Calculated properties

amorphous InGaZnO_x (In/Ga/Zn molar ratio 2/1/3), Zn atom (bonded to 4 O and 1 H; to 5 O without the defect; 1.99 Å from the defect) at an O vacancy holding two H (charge 0; as two H on metals; the missing O was bonded to 3 In and 1 Zn; nearest metals In at 2.0 Å, Zn at 2.3 Å, In at 2.5 Å, In at 2.5 Å and Zn at 2.6 Å) by HSE06 on r2SCAN geometries (remark: such values missed their lab check; a learned potential made the glass) => quadrupole coupling C_Q of ⁶⁷Zn -16.1 MHz
NO adsorbed on a silicon-terminated CoSi2(111) slab precovered with 5.4 nitrogen atoms per nm², lateral cell area: 1.12 nm² by RPBE//rev-vdW-DF2 (remark: the same calculation in rev-vdW-DF2 missed its lab check on clean surfaces; the surface itself rearranges; the layer rearranges into a higher form than its reference, and a lower one may exist; the layer has a lower arrangement that the search missed; may include a further rebuilding of the surface; the layer is metastable) => adsorption energy (negative if bound) -1.59 eV
gaseous WF5(NHtBu), name: (tert-butylamido)pentafluorotungsten by G0W0@ωB97X-D3(BJ)//ωB97X-D3(BJ) (remark: not checked against measurements) => binding energy of occupied level 1 (counted from the highest, with levels of like energy grouped) 10.7 eV, binding energy of occupied level 2 (counted from the highest, with levels of like energy grouped) 12.4 eV, binding energy of occupied level 3 (counted from the highest, with levels of like energy grouped) 13.0 eV, binding energy of occupied level 4 (counted from the highest, with levels of like energy grouped) 13.3 eV, binding energy of occupied level 5 (counted from the highest, with levels of like energy grouped) 13.8 eV, binding energy of occupied level 6 (counted from the highest, with levels of like energy grouped) 14.0 eV
Si-H bond of Si(SiH3)F2-H, a model cluster for silicon, oxidized by aqueous H2O2 in the presence of NH3, multi-step oxidation pathway, 3 extra explicit waters, 1 mol L⁻¹ pre-associated etchant by DLPNO-CCSD(T)/CBS//B3LYP-D4 plus ωB97M-V/SMD solvation (remark: this method missed its lab check) => Gibbs energy barrier at 25 °C (largest rise from the reactants or any minimum reached first, even off the path) 50.8 kJ/mol, log10 of the Eyring rate per bond in s⁻¹ (25 °C, 1 mol/L of preassociated etchant) 3.9
amorphous Al2O3/amorphous In3GaZn2O8 heterostructure, Zn atom (bonded to 4 O at 1.95 to 2.07 Å; 1.3 Å from the defect's centre; 0.7 Å into the amorphous In3GaZn2O8 from the interface) at an In vacancy with added 2 H (charge +1; 1.5 Å into the amorphous In3GaZn2O8 from the interface) in a stack by HSE06 ΔSCF (remark: atoms' shifts narrowly missed their lab check; one small model of the interface; includes a wider rearrangement of the stack) => core-level Zn 2p binding-energy shift (relative to the same atom without the defect) 0.69 eV
the product complex of the gas-phase protolysis Ti(N(CH3)2)4 + (CH3)3CNH2 → Ti((CH3)3CNH)(N(CH3)2)3 + HN(CH3)2, singlet by PW6B95-D3(BJ)//ωB97X-D3(BJ) (remark: not checked against measurements) => enthalpy at 298 K relative to the separated reactants -28.4 kJ/mol
SiH2ClNH2 + NH3 → SiH2(NH2)2 + HCl (gas-phase protonolysis) by ωB97X-D3(BJ) => Si-Cl distance (reacting bond in the first reactant) 2.07 Å, Si-Cl Mayer bond order (reacting bond in the first reactant) 1.10, Hirshfeld charge on the Si in the first reactant 0.38 e, H-N distance (reacting bond in the second reactant) 1.01 Å, H-N Mayer bond order (reacting bond in the second reactant) 1.00
hafnium nitride (HfN) (space group #225), iodine interstitial defect (I_i), most stable configuration, I on the site of a displaced N atom, 6 Hf and 12 N neighboring I, host N left off lattice positions, relative to I2 gas by r2SCAN+rVV10 on rescaled r2SCAN geometries (remark: not checked against measurements; the lowest interstitial has a host atom off its site, which may take a high barrier to reach; the small cell strains the interstitial, raising its energy) => solution energy (without zero-point energy) 14.13 eV, solution energy (with zero-point energy from r2SCAN) 14.17 eV
clean (10-10) facet of GaN, ordered monolayer of the amine C12H27N (R-NH2 → RNH2*, R = dodecyl), molecular coverage 4.06 nm⁻², 2 per periodic cell by optB88-vdW on rev-vdW-DF2 geometries (remark: not checked against measurements; protons moved, so the layer isn't quite the equation's product) => reaction energy per molecule (from the uncoated surface and the gas, negative if favourable) -3.29 eV
VN(100) surface without adsorbates, recoil ejection of V from the surface, V atom 0.33 Å below the topmost atom, with 5 V-N bonds to the surface, 8.125 eV recoil along the outward surface normal, 0.67 nm² cell, 0 K, single trajectory by r2SCAN molecular dynamics => gain in potential energy (at 9.58 fs) 0.78 eV, gain in potential energy (at 20.09 fs) 1.75 eV, gain in potential energy (at 29.65 fs) 2.93 eV, gain in potential energy (at 43.39 fs) 4.74 eV, gain in potential energy (at 60.09 fs) 5.77 eV, gain in potential energy (at 82.55 fs) 6.59 eV
amorphous InGaZnO_x (In/Ga/Zn molar ratio 2/3/1), H atom (neighbours Ga at 1.63 Å (which has 4 O); nearest O at 2.54 and 2.67 Å) at an O vacancy holding one H (charge +1; as H on metal; the missing O was bonded to 1 In and 2 Ga; nearest metals Ga at 1.6 Å, In at 2.5 Å, Ga at 2.8 Å, Ga at 2.8 Å and In at 3.2 Å) by r2SCAN (remark: such values missed their lab check, which had only other elements; a learned potential made the glass; includes a lasting rearrangement of the glass) => quadrupole coupling C_Q of ²H 0.063 MHz, field-gradient asymmetry η 0.06
Si(100)-(2×1), with one H on each dimer atom, reaction Si-H* + Ta(NtBu)(NEt2)3 → Si-Ta(NtBu)(NEt2)2* + HNEt2 (ligand exchange on a hydrogen-ended surface), 1.18 nm² cell by r2SCAN+rVV10 (remark: not checked against measurements) => overall barrier (largest rise from any state to a later one, desorption included) 0.92 eV
LiRh3 intermetallic (space group #44), grain-boundary-free, perfectly rough surfaces (p = 0), orientationally averaged by PBEsol + a Boltzmann size-effect model (remark: not checked against measurements; its bulk resistivity comes from a calculation that missed its lab check) => square-wire resistivity at 295 K (5 nm wide) 27.7 μΩ cm, square-wire resistivity at 295 K (10 nm wide) 20.0 μΩ cm, square-wire resistivity at 295 K (20 nm wide) 16.2 μΩ cm, square-wire resistivity at 295 K (50 nm wide) 14.1 μΩ cm
BiSbTe3 (space group #10), oxygen interstitial defect (O_i), ordered alloy by r2SCAN+rVV10 => distance from the O atom to its nearest neighbour, Te (charge 0) 1.96 Å, distance from the O atom to its nearest neighbour, Sb (charge -2) 2.06 Å
Sc-doped CaTiO3 perovskite with 1 Sc on Ti sites and 1 interstitial hydrogen per 8 f.u., most favorable arrangement found, cell and ions relaxed, space group P1, referred to pseudo-cubic axes a ≤ b ≤ c by r2SCAN+rVV10 (remark: this method missed its lab check; the cell is polar, so this may be a frozen ferroelectric's response) => soft-mode frequency along a 131 cm-1, soft-mode frequency along b 76 cm-1, soft-mode frequency along c 151 cm-1, soft-mode share of the ionic permittivity along a 0.30, soft-mode share of the ionic permittivity along b 0.71, soft-mode share of the ionic permittivity along c 0.15
ZrO2 in the tetragonal P42/nmc structure with V replacing 6.25% of the cations and N replacing 3.12% of the anions, stress-free, Zr30V2O62N2 SQS supercell, one configuration by PBEsol (remark: not checked against measurements) => mean optical permittivity 5.81
polar orthorhombic (Pca21) ZrO2, clamped to the polar phase's (101) plane at 0% biaxial strain, in its own lowest orientation by r2SCAN (remark: not checked against measurements) => shortest edge of the pseudocubic cell 5.072 Å, middle edge of the pseudocubic cell 5.097 Å, longest edge of the pseudocubic cell 5.286 Å
a (111) superlattice of rock-salt MgO and CaO, 3 and 1 cation planes in turn, stress-free, space group R-3m, pseudocubic axes a ≤ b ≤ c, single domain at 0 K and fixed strain by PBEsol (remark: not checked against measurements; r2SCAN+rVV10 misses the rise in permittivity seen in real (Be,Mg)O films) => permittivity between fields of ±1 MV/cm (normal to the layers) 12.1, polarization induced by 1 MV/cm (normal to the layers) 0.98 μC/cm², energy density stored at 1 MV/cm (normal to the layers) 0.49 J/cm³
amorphous SiO2/amorphous InGaZnO4 heterostructure, added S atom (bonded to 3 O at 1.53 to 1.56 Å; 2.8 Å into the amorphous InGaZnO4 from the interface) at an O vacancy with added S (charge +6; 2.8 Å into the amorphous InGaZnO4 from the interface) in a stack by HSE06 (remark: one small model of the interface; includes a wider rearrangement of the stack; an unsure alignment; atoms move off their sites; the passivant doesn't stay bonded at the defect) => intrinsic-atomic-orbital (IAO) charge of S (ground state) 1.71 e
W-decorated Σ3(112)/[1-10] STGB in fcc-Cu, substitutional at Cu site, 1.6 solute atoms/nm² by PBEsol + Landauer transport (remark: the same calculation in r2SCAN missed its lab check on pure metals' clean boundaries; may not be converged) => specific resistance added to the clean boundary's 0.577 fΩ m², specific resistance 0.681 fΩ m², mean electron reflection probability 43.4 %, Landauer conductance per area 0.6374 ×10¹⁵ S/m²
alpha-BeO, vacant beryllium site (Va_Be), overall spin moment 3 μB when the defect charge is +1, 2 μB when it is 0 by HSE06 (remark: such values missed their lab check) => relaxation energy (charge +1, from the geometry of charge 0) 0.95 eV, Huang Rhys factor (charge +1, from the geometry of charge 0) 11, effective phonon energy (charge +1, along the +1/0 configuration coordinate) 73 meV, relaxation energy (charge 0, from the geometry of charge +1) 0.98 eV, Huang Rhys factor (charge 0, from the geometry of charge +1) 9.4, effective phonon energy (charge 0, along the +1/0 configuration coordinate) 92 meV
LaAlO3 (amorphous), reaction Al-O + CH3OH → Al-OCH3 + H-O of one molecule with one Al-O bond, for one 1.72 Å Al–O bond chosen for a low-energy transition state, attacked Al bonded to 4 O, leaving O bonded to 1 Al and 2 La at 103° and 143° to that bond by transition-state theory on r2SCAN+rVV10 (remark: not checked against measurements; a learned potential made the glass; other bonds change too; the search is unsure in glasses with a metal; includes the molecule's move from another atom, where it may react more easily; rough, as the saddle's unstable mode wasn't resolved; the attacked bond doesn't fully break; a higher saddle may lie on the way; no tunnelling or back reaction) => log10 of the rate constant in s⁻¹ (once the molecule is beside the bond, 400 °C) 9.3, log10 of the rate constant in s⁻¹ (once the molecule is beside the bond, 900 °C) 11.0
Hf interstitial in hydrogenated amorphous silicon nitride (a-SiN:H, 20 at.% H), q = +2, E_F = E_g/2 above the VBM, average of the lowest-energy sites of all cells by HSE06 on r2SCAN geometries (remark: not checked against measurements; the glass is a bond-switching model) => solution energy (against a free Hf atom) -5.59 eV
bare monoclinic-phase HfO2 (001) substrate, surface Hf atom (bonded to 5 O, and to 2 F of the adsorbate; 1.1 Å below the adsorbate-free surface's top heavy atom) beside reacted NF3 (split into N (on O) and 3 × F (on Hf)), surface concentration Γ = 0.95 nm⁻² by PBEsol ΔSCF on r2SCAN+rVV10 geometries (remark: its lab check passed, but had no case like this; the surface is metastable, as it has a lower form; its calibration, in a metal, may not carry over; other products may be lower; less sure for a transition metal in a compound) => core-level Hf 4f7/2 binding energy (from the vacuum level of the adsorbate-free surface, calibrated to one measured line) 22.18 eV